Calculated properties

Calculations on non-crystalline LaSrOx (La:Sr = 50:50) with r2SCAN+rVV10 (remark: a learned potential made the glass) yield a density of 5.208 g/cm³, a Young's modulus of 57.0 GPa, an average cation coordination of 5.53, an average bond length d_avg of 2.461 Å and a formation energy E_f of -3.28 eV atom⁻¹.

With r2SCAN+rVV10, we obtain for non-crystalline Si–Sb–Te–Se (8 at.% Si, 11 at.% Sb, 70 at.% Te and 11 at.% Se) (remark: a learned potential made the glass) a density of 5.355 g/cm³, a Young's modulus of 19.0 GPa, a CN_avg of 2.45, an average bond length d_avg of 2.731 Å and a formation energy E_f of 0.00886 eV atom⁻¹.

Calculations on amorphous Sn40Ga23In19Zr18 oxide with r2SCAN+rVV10 (remark: a learned potential made the glass) yield a density of 6.051 g/cm³, a Young's modulus of 126 GPa, an average cation coordination of 5.62, an average bond length d_avg of 2.063 Å and a formation energy E_f of -2.17 eV atom⁻¹.

With r2SCAN+rVV10, we obtain for amorphous Zr84Sc16 oxynitride with 47% N (remark: a learned potential made the glass) a density of 5.325 g/cm³, a Young's modulus of 147 GPa, an average cation coordination of 5.84, an average bond length d_avg of 2.154 Å and a formation energy E_f of -2.70 eV atom⁻¹.